Calculated properties

At the r2SCAN+D3(BJ) level, a sheet of rhombohedral Ga2SnI6 [R3, no. 146] (4-layer slab) shows a hole eff. mass (directional harmonic avg.) of 5.514 m₀.

According to PBEsol+D3(BJ), orthorhombic Li9SbAs2 [Immm, no. 71] has a hole eff. mass (directional harmonic avg.) of 0.314 m₀ and a mixing energy relative to Li3Sb and Li3As in the Fm-3m structure of 7.989 meV per atom.

At the HSE06 level, monoclinic CsRhS2 [C2/m, no. 12] shows a hole eff. mass (directional harmonic avg.) of 0.943 m₀.

According to SOGGA, monoclinic MgCdS2 [Cm, no. 8] has a hole eff. mass (directional harmonic avg.) of 0.527 m₀.

According to rSCAN, tetragonal Al4P2BiAs [I-4, no. 82] has a hole eff. mass (directional harmonic avg.) of 0.272 m₀ and a mixing energy relative to Al2PBi and Al2PAs in the I-42d structure of 25.38 meV per atom.

According to PBEsol, orthorhombic HgZnCd2S4 [Amm2, no. 38] has a hole eff. mass (directional harmonic avg.) of 0.231 m₀, a Voigt–Reuss–Hill shear modulus of 19.61 GPa, a VRH Young's modulus of 53.38 GPa, a maximum zone-centre phonon frequency ω_max of the modelled cell of 307.8 cm^-1, a mixing energy relative to HgZn3S4 and HgCd3S4 in the Amm2 structure of 12.58 meV per atom and a Poisson's ratio (Hill) of 0.361.

At the r2SCAN+D3(BJ) level, triclinic Na3LiH12Si8O24 [P1, no. 1] (remark: doubtful) shows a hole eff. mass (directional harmonic avg.) of 9.179 m₀.

At the r2SCAN+rVV10 level, a sheet of Mn2GeBr6 [C2/m] (2 layers) shows a hole eff. mass (directional harmonic avg.) of 1.173 m₀ and a largest on-site spin moment of 4.609 μ_B.

According to r2SCAN, rhombohedral CsPbAs [R3m, no. 160] has a hole eff. mass (directional harmonic avg.) of 0.404 m₀.

According to r2SCAN+D3(BJ), monoclinic CuTeSeCl [P2_1/c, no. 14] has a hole eff. mass (directional harmonic avg.) of 2.482 m₀.

According to WC, tetragonal AgZnPO4 [I-4, no. 82] (remark: doubtful) has a hole eff. mass (directional harmonic avg.) of 3.944 m₀.

According to rVV10, monoclinic W2Mo3S4Se6 [Cm, no. 8] has a hole eff. mass (directional harmonic avg.) of 0.861 m₀.

At the rev-vdW-DF2 level, InAlSeS [Pnma] shows a hole eff. mass (directional harmonic avg.) of 0.470 m₀ and a mixing energy relative to InAlS2 and InAlSe2 in the Pnma structure of -16.20 meV per atom.

According to PBEsol, orthorhombic LaLuTa2N4O2 [Fmm2, no. 42] has a hole eff. mass (directional harmonic avg.) of 0.401 m₀ and a median ħω of optical transitions of 4.352 eV.

According to mBEEF, Li4BaAs2 [R-3m] has a hole eff. mass (directional harmonic avg.) of 0.467 m₀.

At the LAK level, tetragonal Rb2PdI6 [I4/m, no. 87] (remark: doubtful) shows a hole eff. mass (directional harmonic avg.) of 1.025 m₀.